Simulation summary

reaction Ru(cymene)* + O* → Ru(cyclo[C(CH(CH2)(CH3))CHCHC(CH3)CHCH])* + OH* on Ru(10-15), cymene: p-cymene by optB88-vdW//rev-vdW-DF2 (remark: the same calculation in rev-vdW-DF2 missed its lab check) => transition-state energy relative to the separately adsorbed reactants 1.58 eV
reaction Mo((CH3)3CN)2(CH3)Cl* + H* → Mo((CH3)3CN)2Cl* + CH4* on Mo(110) by r²SCAN+rVV10//rev-vdW-DF2 (remark: the same calculation in rev-vdW-DF2 missed its lab check; a ligand is bound by another atom than usual; further bonds break past the saddle) => transition-state energy relative to the separately adsorbed reactants 1.23 eV
the reaction Mo(Cp)* + H* → Mo* + CpH* on Si-terminated hexagonal MoSi2(10-11) by RPBE//rev-vdW-DF2 (remark: only an estimate, as no saddle converged) => transition-state energy relative to the separately adsorbed reactants 2.96 eV
reaction SiCH3* + H* → CH4* + Si* on Si-terminated CoSi2(111) by r²SCAN+rVV10//rev-vdW-DF2 (remark: the same calculation in rev-vdW-DF2 missed its lab check) => transition-state energy relative to the separately adsorbed reactants 2.56 eV
the reaction acac* + N2H4* → Hacac* + NH2NH* on Ir(211), Hacac: acetylacetone (enol), acac: acetylacetonate by r²SCAN+rVV10//rev-vdW-DF2 (remark: the same calculation in rev-vdW-DF2 missed its lab check) => transition-state energy relative to the separately adsorbed reactants 1.26 eV
the reaction CH3C(O)CHCHCHCH* + O* → CH3C(O)CHCHCHC* + OH* on Rh(211) by optB88-vdW//rev-vdW-DF2 (remark: the same calculation in rev-vdW-DF2 missed its lab check) => transition-state energy relative to the separately adsorbed reactants 0.66 eV
step CpTiCl3 + Al(CH3)2Cl -> CpTiCl2 + Al(CH3)2Cl2 (all species adsorbed) on Al-terminated gamma-TiAl(110) by rev-vdW-DF2 (remark: this method missed its lab check; the program warned about an electronic state; a lower minimum lies just before the saddle; only an estimate, as no saddle converged; further bonds break past the saddle) => transition-state energy relative to the separately adsorbed reactants 0.11 eV
reaction of adsorbed ScCp2Cl with adsorbed AlH2 to give adsorbed ScCp2 and adsorbed AlH2Cl on the Al/Sc-terminated (111) surface of Al3Sc by r²SCAN+rVV10//rev-vdW-DF2 (remark: the same calculation in rev-vdW-DF2 missed its lab check) => transition-state energy relative to the separately adsorbed reactants 0.64 eV
H2O* + Cl* → HCl* + OH* on W(110) by rev-vdW-DF2 (remark: this method missed its lab check) => transition-state energy relative to the separately adsorbed reactants 1.48 eV
reaction Co(tmeda)Cl2* + H* → Co(tmeda)Cl* + HCl* on Al/Co-terminated CoAl(110), tmeda: tetramethylethylenediamine by r²SCAN+rVV10//rev-vdW-DF2 (remark: the same calculation in rev-vdW-DF2 missed its lab check; the energy of spin polarization is rev-vdW-DF2's; may be too high, as its change with spin is borrowed; only an estimate, as no saddle converged; the slab's lower magnetic state isn't used) => transition-state energy relative to the separately adsorbed reactants 1.29 eV
the reaction NH2* + O* → NH* + OH* on Si-terminated Mo3Si(110) by rev-vdW-DF2 (remark: this method missed its lab check; a lower minimum lies just before the saddle) => transition-state energy relative to the separately adsorbed reactants 0.68 eV
SiH4(a) + Br(a) → SiH3(a) + HBr(a) step on the Si termination of TiSi(210) (axis lengths b < c < a) by optB88-vdW//rev-vdW-DF2 (remark: the same calculation in rev-vdW-DF2 missed its lab check; only an estimate, as no saddle converged) => transition-state energy relative to the separately adsorbed reactants 1.51 eV
CHCHC(CHC)CHC* + O* → CCHC(CHC)CHC* + OH* on Ni(111) by optB88-vdW//rev-vdW-DF2 (remark: the same calculation in rev-vdW-DF2 missed its lab check) => transition-state energy relative to the separately adsorbed reactants 1.36 eV
reaction dmap* + NH3* → Hdmap* + NH2* on Cu(111), Hdmap: 1-dimethylamino-2-propanol, dmap: 1-dimethylamino-2-propoxide by rev-vdW-DF2 (remark: this method missed its lab check) => transition-state energy relative to the separately adsorbed reactants 0.91 eV
the reaction NH2* + O* → NH* + OH* on N/Ti-terminated TiN(100) by optB88-vdW//rev-vdW-DF2 (remark: the same calculation in rev-vdW-DF2 missed its lab check) => transition-state energy relative to the separately adsorbed reactants 0.68 eV
Al(C2H5)3Cl + Rh(CO)2 → Al(C2H5)2Cl + Rh(C2H5)(CO)2 reaction with all species adsorbed on Al/Rh-terminated RhAl(110) by rev-vdW-DF2 (remark: this method missed its lab check; only an estimate, as no saddle converged) => transition-state energy relative to the separately adsorbed reactants 0.55 eV
*Ta(CH3)3Cl2 + *SiH3 → *Ta(CH3)3Cl + *SiH3Cl on Si-terminated TaSi2(10-12) by r²SCAN+rVV10//rev-vdW-DF2 (remark: the same calculation in rev-vdW-DF2 missed its lab check; further bonds break past the saddle) => transition-state energy relative to the separately adsorbed reactants 1.47 eV
the reaction Ti(N(CH3)2)* + H* → Ti* + HN(CH3)2* on Si-terminated C49-TiSi2(021) (axes a < c < b) by r²SCAN+rVV10//rev-vdW-DF2 (remark: the same calculation in rev-vdW-DF2 missed its lab check) => transition-state energy relative to the separately adsorbed reactants 2.14 eV
surface reaction PtF6(ads) + H(ads) → PtF5(ads) + HF(ads) on Si-terminated PtSi(011) (lattice parameters b < a < c) by rev-vdW-DF2 (remark: this method missed its lab check; the path may rise further; only an estimate, as no saddle converged; further bonds break past the saddle) => transition-state energy relative to the separately adsorbed reactants 1.03 eV
formation of Ti(CH3CH(CH2)CH3)I3* and Al(CH3CH(CH2)CH3)2I* from TiI3* and Al(CH3CH(CH2)CH3)3I* on the Al-terminated (110) facet of Al3Ti by RPBE//rev-vdW-DF2 (remark: only an estimate, as no saddle converged) => transition-state energy relative to the separately adsorbed reactants 1.62 eV
reaction Ni(Cp)* + H* → Ni* + CpH* on Si-terminated NiSi2(111) by RPBE//rev-vdW-DF2 (remark: the saddle is only one stage's, and another may be higher; DFT didn't follow the whole path) => transition-state energy relative to the separately adsorbed reactants 1.41 eV